Simulation summary

Q: What does r2SCAN+rVV10 give for a self-trapped electron in TmOI (P4/nmm) (remark: no self-trapped carrier was found)?
A: The E_trap is 0.00 eV.

Q: What does r2SCAN+rVV10 give for a small electron polaron in Bi2ZnBa2 (No. 72) (remark: no self-trapped carrier was found)?
A: The E_trap is 0.00 eV.

Task: estimate the r2SCAN+rVV10 result for a small electron polaron in luzonite-type In0.25Ga0.75As (remark: no self-trapped carrier was found).
Answer: E_trap 0.00 eV

Q: What does r2SCAN give for hole self-trapping in Dy2OS2 (No. 14)?
A: The E_trap is 0.03 eV, the trap level above the valence band edge is 0.78 eV and the energy cost of the lattice distortion is 0.75 eV.

Q: What does r2SCAN give for a small electron polaron in KH4F5 (No. 88) (remark: no self-trapped carrier was found)?
A: The E_trap is 0.00 eV.

Task: estimate the r2SCAN result for a self-trapped hole in Ag3PS4 (Pmn21) (remark: no self-trapped carrier was found).
Answer: E_trap 0.00 eV

Q: What does r2SCAN+rVV10 give for hole self-trapping in CaSr2P2 (No. 72) (remark: no self-trapped carrier was found)?
A: The E_trap is 0.00 eV.

Q: What does r2SCAN+rVV10 give for a small electron polaron in ZnSr2P2 (No. 36) (remark: no self-trapped carrier was found)?
A: The E_trap is 0.00 eV.